DFT results

1. Hg7Se5Te2 [R3m, rhombohedral]: DFT (r2SCAN) cell parameter a 4.460 Å, length of lattice vector c 76.42 Å, mass per unit volume 7.774 g/cm³, average nearest-neighbor distance 2.700 Å, shortest center-to-vertex distance in the Te coordination polyhedron 2.798 Å, first-shell Te bond distance (max.) 2.841 Å
2. Sr2AlNbO6 [Fm-3m], -3% biaxial strain in the (001) plane: M06-2X calculated minimum direct energy gap 7.904 eV